Calculated properties

compound; symmetry; system; functional; result
Al7Zn5; P-3m1, no. 164; -; r²SCAN; enthalpy of formation 0.02 eV per atom
GeTe3Zr; Pnma, no. 62; -; r²SCAN+rVV10; enthalpy of formation -0.62 eV per atom
ThSiO4; P21/c; -; r²SCAN+rVV10; bulk modulus B0 169 GPa
famatinite In0.25Ga0.75As; -; -; r²SCAN; enthalpy of formation -0.43 eV per atom
GaMn2O6Sb; R3, no. 146; -; r²SCANh; enthalpy of formation -1.94 eV per atom
InNZr2; P6_3/mmc, no. 194; H interstitial defect (H_i); LDA; "binding energy for single-H insertion 0.18 eV; effective volume of one added hydrogen atom 1.2 Å3; change in the cell's net magnetic moment due to a single hydrogen interstitial 0.00 μ_B"
BaCu2SnS4; P3121; -; r²SCAN; total magnetic moment per atom 0.00 μB/atom
B3BeTa4; Amm2, no. 38; -; r²SCAN; enthalpy of formation -0.78 eV per atom